With HSE06 hybrid DFT, we obtain for Na1 O6 Sb1 Ti2 (C2/m, No. 12) a density of 3.795 g/cm³, a mean distance to the nearest neighbour of 1.920 Å, a lattice constant a of 10.74 Å, a lattice constant b of 5.373 Å, a lattice constant c of 5.502 Å and a β of the conventional cell of 112.0 °.
With r2SCAN meta-GGA, we obtain for Al1 C2 Sn1 Y6 (Fm-3m, No. 225) a density of 5.010 g/cm³, a mean distance to the nearest neighbour of 2.645 Å, a lattice constant a of 9.769 Å and a mean distance from the Al site to its 12 nearest neighbours of 3.454 Å.